amorphous GaZnO_x (Ga/Zn = 1/2), Ga atom (neighbours O at 1.83, 1.86, 1.88 and 1.89 Å; nearest metal Ga at 2.71 Å; 2.32 Å from the defect) at an O vacancy holding one H (charge 0; as H on metal; the missing O was bonded to 3 Ga; nearest metals Ga at 1.7 Å, Ga at 1.9 Å, Ga at 2.3 Å, Zn at 3.4 Å and Zn at 3.7 Å) / HSE06 on r²SCAN geometries (remark: a learned potential made the glass; it may ionize in a larger cell; this form is never the stable one in HSE06) / s-projected atomic spin population (PAW sphere): 0.005 electrons / p-orbital spin population in the atom's PAW sphere: 0.005 electrons / d-orbital spin population in the atom's PAW sphere: 0.003 electrons
HfS2 (P-3m1) with Cl on 2.08% of the S sites (6.2×10²⁰ cm⁻³), bulk layered crystal, periodic array of neutral dopants, at the undoped r2SCAN+rVV10 lattice, no spin-orbit coupling / TASK on r²SCAN+rVV10 geometries (remark: the same calculation in HSE06 missed its lab check) / computed Δ(E<sub>C</sub> − E<sub>V</sub>) of the pristine host with the same density n of jellium-compensated electrons: 0.003 eV / m*<sub>e</sub>,opt of the undoped host at matched carrier density with jellium compensation: 0.704 m₀ / unscreened plasma energy ħω_p of the undoped host at the same electron density in jellium: 1.10 eV
HfZrO4 (Pc), Ti on Hf's site, net spin 1 μB at charge +1 and 0 μB at charge 0 / DFT (r2SCAN) (remark: the same atoms are lower as another defect; one charge would lose its carrier to a band; from an extrapolated curve; such values missed their lab check) / reorganisation energy λ for q = +1, starting at the q = 0 equilibrium geometry: 0.92 eV / Huang–Rhys factor on the q = +1 potential energy surface, starting from the q = 0 structure: 27
beta-SiC, silicon interstitial, 3C polytype, charge +3, spin 1/2, about C3v symmetry, nucleus: C with 5 Si at 1.82 to 2.02 Å, 1.82 Å from the atom with the most spin / DD-PBE0 on HSE06 geometries (remark: the cell is far too small for this state) / A<sub>iso</sub>(¹³C): 62.4 MHz / dipolar ¹³C hyperfine coupling constant T (A∥ = a<sub>iso</sub> + 2T): 0.13 MHz / spin density integrated over the atom's Voronoi cell: 0.009 electrons
amorphous SiO2 with 1.4 free OH per nm², etch step (*O)2SiF2 + Cl2(g) → (*O)SiClF2 + *OCl (Cl2 breaking the Si-O back bond; once the site has reacted with 1 HF), at the Si that starts bonded to F at 1.58, F at 1.58, O at 1.59 and O at 1.61 Å, whose 1.61 Å bond breaks, 1.45 nm² cell / transition-state theory on HSE06-D3(BJ)//r²SCAN+rVV10 (remark: r2SCAN+rVV10 missed its lab check on barriers; a lower path may exist; one patch of a glass that a learned potential made; one site of one small amorphous model; other bonds change too; the surface is metastable, as it has a lower form) / log10 of the elementary-step rate per free surface site in s⁻¹ from the gas at p = 1 Torr and T = 25 °C: -44.2 / log10 of the elementary-step rate per free surface site in s⁻¹ from the gas at p = 1 Torr and T = 250 °C: -24.3 / log10 of the elementary-step rate per free surface site in s⁻¹ from the gas at p = 1 Torr and T = 600 °C: -13.6 / log10 k (k in s⁻¹, reaction from the adsorbed state, 25 °C): -40.1 / log10 k (k in s⁻¹, reaction from the adsorbed state, 250 °C): -17.9 / log10 k (k in s⁻¹, reaction from the adsorbed state, 600 °C): -6.0
zinc-blende GaAs (F-43m), W on Ga's site, neutral, 1 unpaired electron / HSE06 (partly with r²SCAN force constants) + T-matrix and Boltzmann transport (remark: the same calculation in r2SCAN missed its lab check; leaves out scattering by the defect's spin or reorientation; from a small supercell, whose images affect the defect strongly; the force constants are rough) / defect density required to reduce the lattice thermal conductivity by 10% at 300 K: 1.3e+19 cm⁻³ / defect density required to reduce the lattice thermal conductivity by 50% at 300 K: 1.8e+20 cm⁻³
AlN(10-10) with 1 ML NH<sub>2</sub> atop surface Al and 1 ML H atop surface N (one per site), band of the wag of NH2 bonded to Al (mixed with the rock of NH2 bonded to Al; the higher in wavenumber of 2 such; 3 modes per cell) at the reacting site after the step N-H* + MoO2Cl2 → N-MoO2Cl* + HCl, 0.9 nm² surface cell / r²SCAN+rVV10 (remark: not checked against measurements; the product may have lower forms) / IR intensity per cell with the field normal to the surface: 4.8 km/mol
bilayer of BiTeBr (Te-Bi-Br from the bottom) on BiTeBr (Br-Bi-Te from the bottom) sliding from AcB CaB to AcB AbC stacking, anion positions in capital letters, lowest atomic plane first / DFT (LDA) (remark: not checked against measurements; the LDA lacks long-range dispersion) / interlayer cohesive energy: 13.62 meV/Å²